Computed values

Task: estimate the GGA-PBEsol result for Ge diffusion along the Σ7 (21-30)[0001] symmetric tilt grain boundary in hcp Ru (remark: the same calculation in r2SCAN missed its lab check).
Answer: energy barrier for migration along [0001] of the pair formed by Ge on a Ru site and a Ru vacancy 2.27 eV, energy barrier for migration along [4-510] of the pair formed by Ge on a Ru site and a Ru vacancy 2.79 eV and Ge interstitial(cy) migration barrier along [0001] 1.09 eV